Calculated properties

| formula | symmetry | system | theory | remark | substitution energy E_sub [eV] |
|---|---|---|---|---|---|
| CuGaLaMg | #216 | substitutional Cd on the Mg site, 1 in 8 | r²SCAN | - | 0.08 |
| Al₂CV₃ | #213 | substitutional Pb on the Al site, 1 in 8 | HSE06 | doubtful: it includes the strain energy of another functional's geometry | 2.70 |
| Hf₃N | #167 | substitutional Ti on the Hf site, 1 in 24 | optB88-vdW | doubtful: it includes the strain energy of another functional's geometry | 0.21 |
| Al₄Cu₂Ti | #160 | substitutional Mo on the Ti site, 1 in 4 | r²SCAN | - | 0.05 |